## CrTi₃C₂N₂ (#156)
WC results
density of states within about 0.2 eV of the Fermi level: 0.624 states/eV per atom

## LuIrAl (#189)
HSE06 hybrid DFT results
density of states within about 0.2 eV of the Fermi level: 0.452 states/eV per atom

## tetragonal triuranium silicide, under biaxial strain of +1.2% in the (100) plane
DFT (PBEsol) results
density of states within about 0.2 eV of the Fermi level: 2.177 states/eV per atom
energy relative to the unstrained cell: 5.516 meV/atom
mean in-plane stress, positive in tension: 3.762 GPa

## Pd₂AgSn (#123)
DFT (PBEsol) results
density of states within about 0.2 eV of the Fermi level: 0.560 states/eV per atom
mean Fermi velocity: 5.093 10⁵ m/s
shear modulus (Hill average): 39.78 GPa
Young's modulus (Hill average): 109.8 GPa
elastic constant C11: 199.9 GPa
elastic constant C12: 106.7 GPa

## Zr₂CoPtCu₂Sn₂ (#115)
HISS results
density of states within about 0.2 eV of the Fermi level: 0.204 states/eV per atom

## TiRhCoTl (#119), fixed TiRhCoCd cell
WC results
density of states within about 0.2 eV of the Fermi level: 0.600 states/eV per atom
mean Fermi velocity: 2.866 10⁵ m/s
spin polarisation near the Fermi level: 39.08 %
largest spin moment on one atom: 0.776 μB

## Ta₅CoSi₂ (#115)
M06-SX results
density of states within about 0.2 eV of the Fermi level: 0.333 states/eV per atom

## AuInSn (C2/m)
DFT (PBEsol) results
density of states within about 0.2 eV of the Fermi level: 0.437 states/eV per atom

## CaCoSb₂ (#129), P = 6 GPa
WC results
density of states within about 0.2 eV of the Fermi level: 0.534 states/eV per atom
spin polarisation near the Fermi level: 10.16 %
largest spin moment on one atom: 0.569 μB

## ZnGaSnSb₃ (#44)
BEEF-vdW results
density of states within about 0.2 eV of the Fermi level: 0.072 states/eV per atom

## Ti₂CuAl₂ (#160), uniaxial strain ε = -2% along [0001]
DFT (PBEsol) results
density of states within about 0.2 eV of the Fermi level: 0.751 states/eV per atom
energy relative to the unstrained cell: 4.197 meV/atom
uniaxial stress, positive in tension: -4.426 GPa

## Na₂N₂F (#12)
DFT-LDA results
density of states within about 0.2 eV of the Fermi level: 0.351 states/eV per atom

## CrGeO₃ (#51), NM calculation
HSE06 hybrid DFT results
density of states within about 0.2 eV of the Fermi level: 0.284 states/eV per atom

## Ti₂NiZn₅ (#139), under biaxial strain of -1% in the (110) plane
r2SCAN meta-GGA results
density of states within about 0.2 eV of the Fermi level: 0.657 states/eV per atom
energy relative to the unstrained cell: 1.039 meV/atom
mean in-plane stress, positive in tension: -1.235 GPa

## AuAl₈ (#139)
DFT (PBEsol) results
density of states within about 0.2 eV of the Fermi level: 0.336 states/eV per atom

## face-centered cubic elemental tantalum
HSE06 hybrid DFT results
density of states within about 0.2 eV of the Fermi level: 0.901 states/eV per atom
mean Fermi velocity: 6.714 10⁵ m/s

## rock-salt cadmium monoxide, +1.6% biaxial strain in (001), no Poisson relaxation
WC results
density of states within about 0.2 eV of the Fermi level: 0.243 states/eV per atom
mean Fermi velocity: 2.233 10⁵ m/s

## ScIr₂Cd (#225)
HSE06 hybrid DFT results
density of states within about 0.2 eV of the Fermi level: 0.354 states/eV per atom
mean Fermi velocity: 8.853 10⁵ m/s

## MnVSe3 (P21/m)
HSE06 hybrid DFT results
density of states within about 0.2 eV of the Fermi level: 0.095 states/eV per atom
largest spin moment on one atom: 4.021 μB

## GaS (gallium monosulfide) (#225)
HSE06 hybrid DFT results
density of states within about 0.2 eV of the Fermi level: 0.376 states/eV per atom
mean Fermi velocity: 9.186 10⁵ m/s

## V₄CrCo₃ (#123), under biaxial strain of +2% in the (001) plane
r2SCAN meta-GGA results
remark: doubtful
density of states within about 0.2 eV of the Fermi level: 0.667 states/eV per atom
spin polarisation near the Fermi level: 69.54 %
largest spin moment on one atom: 1.468 μB

## ordered Zr₀.₇₅Ti₀.₂₅As (#156), P = 7.5 GPa
r2SCAN meta-GGA results
density of states within about 0.2 eV of the Fermi level: 0.322 states/eV per atom

## CoPtNiSi₃ (#25)
HSE06 hybrid DFT results
density of states within about 0.2 eV of the Fermi level: 0.385 states/eV per atom

## PtWSe4 (R-3m)
DFT-LDA results
density of states within about 0.2 eV of the Fermi level: 0.235 states/eV per atom

## IrAu7 (Fm-3m)
DFT (PBEsol) results
density of states within about 0.2 eV of the Fermi level: 0.578 states/eV per atom
shear modulus (Hill average): 19.79 GPa
Young's modulus (Hill average): 57.42 GPa
elastic constant C11: 207.0 GPa
elastic constant C12: 189.5 GPa
elastic constant C44: 33.83 GPa

## Ta2Co (I4/mcm)
SCAN results
density of states within about 0.2 eV of the Fermi level: 0.869 states/eV per atom

## HfTiNbSn (#99), under biaxial strain of +1.6% in the (001) plane
HSE06 hybrid DFT results
density of states within about 0.2 eV of the Fermi level: 0.466 states/eV per atom
mean Fermi velocity: 4.928 10⁵ m/s
energy relative to the unstrained cell: 6.926 meV/atom
mean in-plane stress, positive in tension: 3.320 GPa

## Ag₂CuAl₃ (#156)
DFT (PBEsol) results
density of states within about 0.2 eV of the Fermi level: 0.298 states/eV per atom

## Zr₄O₂SbS (#187), fixed Zr₄C₂SbS cell
WC results
density of states within about 0.2 eV of the Fermi level: 0.614 states/eV per atom

## Ag₉Li (#47)
HISS results
density of states within about 0.2 eV of the Fermi level: 0.231 states/eV per atom

## B2 iron monosilicide, under biaxial strain of +0.5% in the (111) plane
r2SCAN meta-GGA results
remark: doubtful: the k-mesh, or the interpolation on it, may be too coarse
density of states within about 0.2 eV of the Fermi level: 0.280 states/eV per atom
mean Fermi velocity: 1.556 10⁵ m/s

## CoNi₄Al₅ (#156)
HSE06 hybrid DFT results
density of states within about 0.2 eV of the Fermi level: 0.305 states/eV per atom
spin polarisation near the Fermi level: -17.51 %
largest spin moment on one atom: 1.817 μB